compound & case & theory & molybdenum-fluorine distance in the activated complex (bond being broken) [Å] & transition-state F–Al distance for the bond being formed [Å] & ν$_{imag}$ of the transition state (magnitude, slab frozen) [1/cm] & transition-state net Bader charge of the adsorbate [e] & ZPE difference between transition state and initial state [eV] \\
\hline
MoF$_{5}$* + Al* → MoF$_{4}$* + AlF* over Mo(110) at an Al precoverage of 14.3 per nm² & 1.12 nm² cell & rev-vdW-DF2 & 2.56 & 2.74 & 59 & -3.06 & -0.01 \\